Computed values

With HSE06+D3, we obtain for a sheet of InRhBr6 (C2) (2 layers) a theoretical lowest direct bandgap of 3.244 eV.